Calculated properties

When an isolated Rh adatom at an Cu-alloyed A-type step edge on Rh(111) (Cu in alternate edge sites) is calculated with r2SCAN+rVV10 (remark: the slab's magnetism may be an artefact; the added element's arrangement is assumed), the adsorption energy difference between the foot of the step and the terrace (step minus terrace, negative if the step is favored) is -1.056 eV. When an Mo self-adatom at a close-packed step on Mo(110), Ge impurities filling alternate edge positions is calculated with RPBE (remark: the adatom is metastable, as it's lower once it enters or rearranges the surface; the added element's arrangement is assumed), the adsorption energy difference between the foot of the step and the terrace (step minus terrace, negative if the step is favored) is -0.287 eV. We ran r2SCAN+rVV10 on an Cu self-adatom at a close-packed step on Cu(100), Sb impurities filling alternate edge positions (remark: the adatom is metastable, as it's lower once it enters or rearranges the surface; the added element's arrangement is assumed) and found that its adsorption energy difference between the foot of the step and the terrace (step minus terrace, negative if the step is favored) is -0.300 eV. When a single Ru adatom at a B step (with a triangular microfacet), with Ge in every third site of its edge, of Ru(0001) is calculated with PBEsol (remark: the adatom is metastable, as it's lower once it enters or rearranges the surface; functionals disagree on its spin; the added element's arrangement is assumed), the adsorption energy difference between the foot of the step and the terrace (step minus terrace, negative if the step is favored) is -0.536 eV. We ran PBEsol on an isolated Ir adatom at an Sn-alloyed A-type step edge on Ir(111) (Sn in alternate edge sites) (remark: the adatom is metastable, as it's lower once it enters or rearranges the surface; the added element's arrangement is assumed) and found that its adsorption energy difference between the foot of the step and the terrace (step minus terrace, negative if the step is favored) is -1.528 eV.